Calculated properties

ordered Mg₀.₅Hg₀.₅S₀.₇₅Se₀.₂₅ (space group R3m) | r2SCAN+rVV10 | formation energy -0.93 eV per atom
Zn₂HgBeS₄ (space group R3m) | r2SCAN+rVV10+SOC | formation energy -0.84 eV per atom
Hg₂CuBSe₄ (space group I4̄) | WC | formation energy -0.16 eV per atom
SrAuH3 (space group R3m) | r2SCAN+rVV10 | formation energy -0.39 eV per atom
BaAs₃ (space group P2₁/c) | HSE | formation energy -0.72 eV per atom
Ga₃Al₂BP₆ (space group Pmm2) | r2SCAN+D4 (remark: doubtful: it includes the strain energy of another functional's geometry) | formation energy -0.46 eV per atom
Al₅Mo₃ (space group Cmmm) | WC (remark: doubtful: it includes the strain energy of another functional's geometry) | formation energy -0.14 eV per atom
AlW (space group P1̄) | PET-OMat-S (machine-learned potential) | formation energy 0.02 eV per atom